{"compound": "isolated slab of 6 cation layers cleaved from bulk rutile SnO₂ (P42/mnm) along the (100) plane", "system": "at -2% biaxial strain, bare", "method": "LDA on r2SCAN+rVV10 geometries", "remark": "not checked against measurements", "specific surface energy (mean of both faces, relative to the equally strained crystal) [J m⁻²]": 1.5, "energy relative to the bulk rutile (P42/mnm) phase without strain [meV per cation]": 474.3, "energy of the equally strained crystal that it was cut from relative to the bulk rutile (P42/mnm) phase without strain [meV per cation]": 15.9, "magnitude of the vacuum potential step across the slab [eV]": 0.00}
{"compound": "isolated slab with 6 metal-atom layers built from bulk antipolar Pbca ZrO₂ in the (100) orientation", "system": "indexed on a 10.1 × 5.3 × 5.1 Å cell, with 1 NH3 taken up on each face per 27 Å² cell", "method": "r2SCAN+rVV10", "remark": "not checked against measurements", "specific surface energy (mean of both faces, relative to the crystal and free NH3 at 0 K) [J m⁻²]": 1.2, "relative energy (references: bulk monoclinic P21/c and free NH₃, 0 K) [meV per cation]": 345.9, "E(parent bulk) − E(monoclinic P21/c bulk) [meV per cation]": 21.0, "binding energy per adsorbed NH₃ relative to the pristine film (negative for favorable binding) [eV]": -1.588}